[r²SCAN ΔSCF on r²SCAN+rVV10 geometries] fluorinated wurtzite ZnO(10-10) (F coverage 11.9 nm⁻²), F atom (in C5HF6O2; bonded to C; one of 6 alike) of reacted hexafluoroacetylacetone (enol) (split into C5HF6O2 (on Zn) and H (on O)), coverage 0.75 per nm² (remark: its lab check passed, but had no case like this; the surface is metastable, as it has a lower form; other products may be lower): F 1s BE (vs. E_vac of the adsorbate-free surface, one-point calibration to experiment) = 693.97 eV
[r²SCAN ΔSCF on HSE06 geometries] SiO2 on strain-free, (001)-oriented Si0.25Ge0.75, added F atom (bonded to 1 Ge at 1.75 Å; 1.0 Å into the amorphous SiO2 from the interface) at a Ge dangling bond (backed by two Ge and one Si) with added F (charge 0; 0.2 Å into the amorphous SiO2 from the interface) in a stack (remark: atoms' shifts narrowly missed their lab check; one small model of the interface; the alloy is an ordered stand-in): F 1s BE referenced to the Si0.25Ge0.75 VBM (calibrated to a single experimental peak) = 684.22 eV
[PBEsol ΔSCF on r²SCAN+rVV10 geometries] pristine monoclinic HfO2(001), F atom (in F4Mo; bonded to Mo, and to 2 Hf of the surface) of reacted MoF6 (split into F4Mo (on Hf and O) and 2 × F (on Hf)), coverage 0.95 per nm² (remark: its lab check passed, but had no case like this; the surface is metastable, as it has a lower form; other products may be lower): F 1s BE (vs. E_vac of the adsorbate-free surface, one-point calibration to experiment) = 691.48 eV
[PBEsol ΔSCF on HSE06 geometries] a-HfO2-coated a-InGa3Zn2O8, added F atom (bonded to 1 Ga at 1.92 Å and 1 In at 2.09 Å with an angle of 131°; 2.5 Å into the amorphous InGa3Zn2O8 from the interface) at an O vacancy with added 2 F (charge 0; 2.4 Å into the amorphous InGa3Zn2O8 from the interface) in a stack (remark: atoms' shifts narrowly missed their lab check; one small model of the interface): F 1s BE vs. amorphous InGa3Zn2O8 VBM (calibrated to one measured line) = 683.51 eV
[RPBE ΔSCF on r²SCAN+rVV10 geometries] Al(111) (clean surface), F atom (in C4F4; bonded to C; one of 4 alike) of reacted hexafluorobutadiene (split into 2 × F (on Al) and C4F4 (on Al)), coverage 0.91 per nm² (remark: its lab check passed, but had no case like this; other products may be lower): BE(F 1s) relative to the Fermi edge with single-line experimental calibration = 685.38 eV
[r²SCAN ΔSCF on HSE06 geometries] o-phase Hf0.5Zr0.5O2(100) on an amorphous SiO2 layer, added F atom (bonded to 1 Zr at 2.12 Å and 1 Hf at 2.12 Å with an angle of 122°; 0.4 Å into the orthorhombic Hf0.5Zr0.5O2 from the interface) at an O vacancy with added F (charge +1; 0.4 Å into the orthorhombic Hf0.5Zr0.5O2 from the interface) in a stack (remark: atoms' shifts narrowly missed their lab check; one small model of the interface; the alloy is an ordered stand-in): core-level F 1s binding energy (from the valence band maximum of orthorhombic Hf0.5Zr0.5O2, calibrated to one measured line) = 683.16 eV
[HSE06 ΔSCF on r²SCAN+rVV10 geometries] bare monoclinic ZrO2(-111), F atom (in F4W; bonded to W, and to Zr of the surface; F-W 2.18 Å, F-surface Zr 2.10 Å) of the adsorbed product of the step WF5* → WF4* + F* (earlier: WF6 dissociates at its bond to F), coverage 0.75 per nm² (remark: its lab check passed, but had no case like this; the product may have lower forms): F 1s BE (vs. E_vac of the adsorbate-free surface, one-point calibration to experiment) = 689.77 eV
[PBEsol ΔSCF on r²SCAN+rVV10 geometries] AlN(10-10), with one OH on each top Al and one H on each top N, F atom (in F6W; bonded to W, and to Al of the surface; one of 2 alike) of reacted WF6 (turned into F6OW (with O from the slab, on Al)), coverage 1.08 per nm² (remark: its lab check passed, but had no case like this; the surface is metastable, as it has a lower form; other products may be lower): F 1s BE (vs. E_vac of the adsorbate-free surface, one-point calibration to experiment) = 690.43 eV
[PBEsol ΔSCF on r²SCAN+rVV10 geometries] bare Co(0001), F atom (bonded to W) of intact adsorbed WF6, coverage 1.19 per nm² (remark: its lab check passed, but had no case like this; partly dissociated, with a bond stretched by over 18%): BE(F 1s) relative to the Fermi edge with single-line experimental calibration = 683.86 eV
[RPBE ΔSCF on r²SCAN+rVV10 geometries] Ru(0001)-p(2×2)-O (θ = 1/4, hcp sites), F atom (bonded to Si; one of 2 alike) of intact adsorbed SiF2, coverage 0.99 per nm² (remark: its lab check passed, but had no case like this; a bond of the surface opens): BE(F 1s) relative to the Fermi edge with single-line experimental calibration = 685.09 eV
[r²SCAN ΔSCF on r²SCAN+rVV10 geometries] pristine TiN(100), F atom (bonded to C) of intact adsorbed CF, coverage 0.86 per nm² (remark: its lab check passed, but had no case like this; at best metastable, as a reacted form is lower): BE(F 1s) relative to the Fermi edge with single-line experimental calibration = 685.53 eV
[r²SCAN ΔSCF on r²SCAN+rVV10 geometries] amorphous Al2O3 with 7.2 F per nm², F atom (in CF; bonded to C) of reacted CF2 (split into CF (on Al and O) and F (on Al)), coverage 0.90 per nm² (remark: its lab check passed, but had no case like this; one small patch, and a learned potential made the glass; the surface is metastable, as it has a lower form; other products may be lower): F 1s BE (vs. E_vac of the adsorbate-free surface, one-point calibration to experiment) = 693.90 eV